{"formula": "Tl2UI4F2", "sg": "C2/m", "xc": "HSE06", "calculated energy gap [eV]": 3.2}
{"formula": "C24H44Cu2O10", "sg": "P-1", "xc": "r2SCAN+rVV10", "calculated energy gap [eV]": 1.8}
{"formula": "CdIn2GeAs4", "sg": "I-42m", "xc": "GW (G₀W₀@HSE06)", "calculated energy gap [eV]": 0.6}
{"formula": "Rb2KCl3", "sg": "Immm", "xc": "HSE06", "calculated energy gap [eV]": 6.4}
{"formula": "Ca5PuN4", "sg": "C2/m", "xc": "r2SCAN", "calculated energy gap [eV]": 0.6}
{"formula": "CuZn2F6", "sg": "P21/c", "xc": "HSE06", "calculated energy gap [eV]": 4.7}
{"formula": "BaZnCm2S5", "sg": "I4/mcm", "xc": "HSE06", "calculated energy gap [eV]": 2.3}
{"formula": "YPTeS3", "sg": "P-1", "xc": "r2SCAN+rVV10", "calculated energy gap [eV]": 1.1}
{"formula": "PbCu6O2(SeO3)2Cl5", "sg": "C2/m", "xc": "HSE06", "calculated energy gap [eV]": 2.4}
{"formula": "NiMn3Cr2(PO4)6", "sg": "P1", "xc": "HSE06", "calculated energy gap [eV]": 2.0}
{"formula": "C32H32N2O3", "sg": "C2", "xc": "r2SCAN+rVV10", "calculated energy gap [eV]": 3.6}
{"formula": "MgFeP2O7", "sg": "P-1", "xc": "HSE06", "calculated energy gap [eV]": 4.3}